DFT results

At the HSE06 (partly with r²SCAN force constants) + T-matrix and Boltzmann transport level, a gold interstitial defect in zinc blende Ge0.5Si0.5 (modeled as ordered, q = +1 defects at 1E20/cm³, no phonon scattering by electrons or holes) (remark: the same calculation in r2SCAN missed its lab check on dopants that give free carriers; the real, disordered material conducts heat much less well; rough, as an atom is too loosely held to be harmonic) shows an average defect scattering rate of 0.5 THz phonons from the force-constant difference alone of 0.011 ns⁻¹, an average defect scattering rate of 1 THz phonons from the force-constant difference alone of 0.19 ns⁻¹, an average defect scattering rate of 1.5 THz phonons from the force-constant difference alone of 1.3 ns⁻¹, an average defect scattering rate of 2 THz phonons from the force-constant difference alone of 12 ns⁻¹, an average defect scattering rate of 3 THz phonons from the force-constant difference alone of 96 ns⁻¹ and an average defect scattering rate of 4 THz phonons from the force-constant difference alone of 97 ns⁻¹.

At the HSE06 (partly with r²SCAN force constants) + T-matrix and Boltzmann transport level, B on Si's site in β-Si3N4 in P63/m (neutral, 1 unpaired electron, 1e20 defects/cm³) (remark: the same calculation in r2SCAN missed its lab check; leaves out scattering by the defect's spin or reorientation; this method makes the pure crystal's conductivity far too high) shows an average defect scattering rate of 2 THz phonons from the force-constant difference alone of 0.12 ns⁻¹, an average defect scattering rate of 3 THz phonons from the force-constant difference alone of 0.96 ns⁻¹, an average defect scattering rate of 4 THz phonons from the force-constant difference alone of 2.3 ns⁻¹, an average defect scattering rate of 6 THz phonons from the force-constant difference alone of 50 ns⁻¹, an average defect scattering rate of 8 THz phonons from the force-constant difference alone of 81 ns⁻¹ and an average defect scattering rate of 12 THz phonons from the force-constant difference alone of 76 ns⁻¹.

At the HSE06 (partly with r²SCAN force constants) + T-matrix and Boltzmann transport level, barium on a lattice site in diamond (C) (1 × 10^20 defects per cm^3, each with charge +2 and 2 unpaired electrons, no phonon scattering by free carriers) (remark: the same calculation in r2SCAN missed its lab check on dopants that give free carriers; leaves out scattering by the defect's spin or reorientation; from a small supercell, whose images affect the defect strongly) shows an average defect scattering rate of 4 THz phonons from the force-constant difference alone of 2.6 ns⁻¹, an average defect scattering rate of 6 THz phonons from the force-constant difference alone of 21 ns⁻¹, an average defect scattering rate of 8 THz phonons from the force-constant difference alone of 190 ns⁻¹, an average defect scattering rate of 12 THz phonons from the force-constant difference alone of 310 ns⁻¹, an average defect scattering rate of 16 THz phonons from the force-constant difference alone of 180 ns⁻¹ and an average defect scattering rate of 24 THz phonons from the force-constant difference alone of 150 ns⁻¹.

According to PBEsol (partly with r²SCAN force constants) + T-matrix and Boltzmann transport, nickel incorporated on the indium sublattice in bixbyite In2O3 in Ia-3, no. 206 (indium site with S6 site symmetry, charge -1, 2 unpaired electrons, no scattering by free carriers, 1e20 defects per cm³) (remark: the same calculation in r2SCAN missed its lab check on dopants that give free carriers; the defect's scattering is probably a little low; leaves out scattering by the defect's spin or reorientation) has an average defect scattering rate of 0.5 THz phonons from the force-constant difference alone of 0.0055 ns⁻¹, an average defect scattering rate of 1 THz phonons from the force-constant difference alone of 0.087 ns⁻¹, an average defect scattering rate of 1.5 THz phonons from the force-constant difference alone of 0.46 ns⁻¹, an average defect scattering rate of 2 THz phonons from the force-constant difference alone of 1.5 ns⁻¹, an average defect scattering rate of 3 THz phonons from the force-constant difference alone of 17 ns⁻¹ and an average defect scattering rate of 4 THz phonons from the force-constant difference alone of 17 ns⁻¹.

At the r²SCAN + T-matrix and Boltzmann transport level, Ga on C's site in 4H-SiC in P63mc (4H polytype, hexagonal (h) C site, neutral, 1 unpaired electron, 1e20 defects/cm³) (remark: this method missed its lab check; leaves out scattering by the defect's spin or reorientation; rough, as its electronic state depends on the k-points) shows an average defect scattering rate of 2 THz phonons from the force-constant difference alone of 1.7 ns⁻¹, an average defect scattering rate of 3 THz phonons from the force-constant difference alone of 11 ns⁻¹, an average defect scattering rate of 4 THz phonons from the force-constant difference alone of 52 ns⁻¹, an average defect scattering rate of 6 THz phonons from the force-constant difference alone of 180 ns⁻¹, an average defect scattering rate of 8 THz phonons from the force-constant difference alone of 250 ns⁻¹ and an average defect scattering rate of 12 THz phonons from the force-constant difference alone of 120 ns⁻¹.

At the HSE06 (partly with r²SCAN force constants) + T-matrix and Boltzmann transport level, palladium incorporated on the gallium sublattice in beta-Ga2O3 (octahedrally coordinated Ga site, q = +1, defect density 1e20 cm⁻³, without phonon-carrier scattering) (remark: the same calculation in r2SCAN missed its lab check on dopants that give free carriers; the defect's scattering is probably a little low; the longest shear waves are probably too slow) shows an average defect scattering rate of 1 THz phonons from the force-constant difference alone of 0.11 ns⁻¹.

At the PBEsol (partly with r²SCAN force constants) + T-matrix and Boltzmann transport level, an iron interstitial defect in zincite (ZnO) (1 × 10^20 defects per cm^3, each with charge +3 and 5 unpaired electrons, no phonon scattering by free carriers) (remark: the same calculation in r2SCAN missed its lab check on dopants that give free carriers; the defect's scattering is probably a little low; leaves out scattering by the defect's spin or reorientation) shows an average defect scattering rate of 1.5 THz phonons from the force-constant difference alone of 23 ns⁻¹, an average defect scattering rate of 2 THz phonons from the force-constant difference alone of 140 ns⁻¹, an average defect scattering rate of 3 THz phonons from the force-constant difference alone of 120 ns⁻¹ and an average defect scattering rate of 4 THz phonons from the force-constant difference alone of 140 ns⁻¹.

According to r²SCAN + T-matrix and Boltzmann transport, sulfur incorporated on the oxygen sublattice in rhombohedral ZnInGaO4 (zinc indium gallium oxide) in R3m, no. 160 (ordered structure, O site coordinated by 1 Ga and 3 Zn, neutral charge state, defect concentration 1×10²⁰ cm⁻³) (remark: this method missed its lab check; the real, disordered material conducts heat much less well) has an average defect scattering rate of 0.5 THz phonons from the force-constant difference alone of 0.0036 ns⁻¹ and an average defect scattering rate of 1.5 THz phonons from the force-constant difference alone of 0.73 ns⁻¹.

According to PBEsol (partly with r²SCAN force constants) + T-matrix and Boltzmann transport, W on Ga's site in wurtzite GaN in P63mc (charge +1, 2 unpaired electrons, no free-carrier scattering, 1e20 defects/cm³) (remark: the same calculation in r2SCAN missed its lab check on dopants that give free carriers; the defect's scattering is probably a little low; leaves out scattering by the defect's spin or reorientation; from a small supercell, whose images affect the defect strongly) has an average defect scattering rate of 1 THz phonons from the force-constant difference alone of 0.11 ns⁻¹, an average defect scattering rate of 1.5 THz phonons from the force-constant difference alone of 0.62 ns⁻¹, an average defect scattering rate of 2 THz phonons from the force-constant difference alone of 2.4 ns⁻¹, an average defect scattering rate of 3 THz phonons from the force-constant difference alone of 44 ns⁻¹, an average defect scattering rate of 4 THz phonons from the force-constant difference alone of 56 ns⁻¹ and an average defect scattering rate of 6 THz phonons from the force-constant difference alone of 27 ns⁻¹.

According to r²SCAN + T-matrix and Boltzmann transport, a phosphorus interstitial defect in zinc blende GaAs in F-43m, no. 216 (1×10²⁰ cm⁻³ of defects in the -1 charge state, neglecting phonon-carrier scattering) (remark: this method missed its lab check on dopants that give free carriers; the defect's scattering is probably a little low) has an average defect scattering rate of 0.5 THz phonons from the force-constant difference alone of 0.18 ns⁻¹, an average defect scattering rate of 1 THz phonons from the force-constant difference alone of 4.8 ns⁻¹, an average defect scattering rate of 1.5 THz phonons from the force-constant difference alone of 72 ns⁻¹, an average defect scattering rate of 2 THz phonons from the force-constant difference alone of 89 ns⁻¹, an average defect scattering rate of 3 THz phonons from the force-constant difference alone of 64 ns⁻¹ and an average defect scattering rate of 4 THz phonons from the force-constant difference alone of 40 ns⁻¹.

At the HSE06 (partly with r²SCAN force constants) + T-matrix and Boltzmann transport level, sulfur on a lattice site in diamond-cubic Ge (1×10²⁰ cm⁻³ of defects in the +2 charge state, neglecting phonon-carrier scattering) (remark: the same calculation in r2SCAN missed its lab check on dopants that give free carriers; from a small supercell, whose images affect the defect strongly) shows an average defect scattering rate of 0.5 THz phonons from the force-constant difference alone of 0.020 ns⁻¹, an average defect scattering rate of 1 THz phonons from the force-constant difference alone of 0.33 ns⁻¹, an average defect scattering rate of 1.5 THz phonons from the force-constant difference alone of 1.9 ns⁻¹, an average defect scattering rate of 2 THz phonons from the force-constant difference alone of 14 ns⁻¹, an average defect scattering rate of 3 THz phonons from the force-constant difference alone of 26 ns⁻¹ and an average defect scattering rate of 4 THz phonons from the force-constant difference alone of 34 ns⁻¹.

At the PBEsol (partly with r²SCAN force constants) + T-matrix and Boltzmann transport level, a magnesium interstitial defect in argutite (GeO2) (1×10²⁰ cm⁻³ of defects in the +2 charge state, neglecting phonon-carrier scattering) (remark: the same calculation in r2SCAN missed its lab check on dopants that give free carriers; the defect's scattering is probably a little low) shows an average defect scattering rate of 1.5 THz phonons from the force-constant difference alone of 3.6 ns⁻¹, an average defect scattering rate of 2 THz phonons from the force-constant difference alone of 12 ns⁻¹, an average defect scattering rate of 3 THz phonons from the force-constant difference alone of 78 ns⁻¹, an average defect scattering rate of 4 THz phonons from the force-constant difference alone of 200 ns⁻¹, an average defect scattering rate of 6 THz phonons from the force-constant difference alone of 140 ns⁻¹ and an average defect scattering rate of 8 THz phonons from the force-constant difference alone of 120 ns⁻¹.